Within HSE06, an N dangling bond (backed by two Si) with O in place of the N near the interface of nitrided SiO2 on Si(110) (at a depth of 0.2 Å in the Si from interface 2) (remark: one site in one model; shallow levels aren't counted) is found to have a charge state stable for all Fermi levels in the Si band gap of 0.00 e. an O vacancy decorated with 2 F atoms in the interfacial region of HfSiO₄ on Si(001) (0.4 Å deep in a-HfSiO₄ from interface 1 (top (001) surface of Si)) was studied in HISS (remark: one site in one model; shallow levels aren't counted), where its charge state stable for all Fermi levels in the Si band gap equals 0.00 e.